DFT results

When B4C (space group #8) is calculated with HSE06, on the structure from r²SCAN, the ion-clamped dielectric constant from the HSE06 hybrid functional is 6.50.
When CuAlTeS (space group #9) is calculated with r2SCAN meta-GGA, the r2SCAN-BTE κ_l ∥ a at 300 K is 6.66 W/mK, the lattice thermal conductivity along the b axis at 300 K (BTE, r2SCAN) is 6.11 W/mK, the lattice thermal conductivity along [001] at 300 K obtained by solving the BTE with r2SCAN force constants is 7.67 W/mK, the cutoff MFP giving half of the total lattice thermal conductivity at 300 K by the BTE with the r2SCAN meta-GGA is 198.6 nm, the direction-averaged phonon thermal conductivity of the isotopically pure crystal at 300 K from the Boltzmann transport equation with r2SCAN is 6.98 W/mK and the four-phonon contribution to the total scattering rate of heat-carrying phonons at 300 K (BTE, r2SCAN) is 10.4 %.
We ran r²SCAN+rVV10 on Cd3BeS4 (space group #31) and found that its formation enthalpy is -0.9 eV/atom.
When Y8As3S4 (space group #12) is calculated with r²SCAN with the coupling to phonons, the Sommerfeld constant γ from r2SCAN is 15.84 mJ/(mol K²).
When MgSeO3 (space group #62) is calculated with r²SCAN+rVV10, the bulk modulus is 99 GPa.
When Na4Ni(PO4)2 (space group #14) is calculated with r²SCAN+U (remark: the magnetic order is undecided), the magnetization M is 0.0 Bohr magnetons per atom.
When Ti4C3O (space group #166) is calculated with r2SCAN meta-GGA, the formation enthalpy is -1.5 eV/atom.
When Mg6Pt (space group #63) is calculated with r2SCAN meta-GGA, the crystal density is 3.98 g/cm³, the E_compound − E_competing phases is 7 meV atom⁻¹, the cohesive energy E_c is 2.63 eV/atom and the Fermi-level density of states is 0.34 per eV per atom.
We ran r²SCANh on adamite (Zn2(AsO4)(OH)) and found that its magnetization M is 0.0 Bohr magnetons per atom.
When Na2MgGeO4 (space group #7) is calculated with strained cells' stresses (r²SCAN), the P-wave modulus M as provided to AMSET is 118 GPa.
We ran DD-r²SCANH with spin-orbit coupling on AuScSeS (space group P3m1) and found that its bandgap difference (lowest direct − fundamental, DD-r2SCANH) is 0.13 eV.
We ran r2SCAN meta-GGA on Ca2LaGa4 (space group #71) and found that its shear modulus G is 37 GPa and its Young modulus is 89 GPa.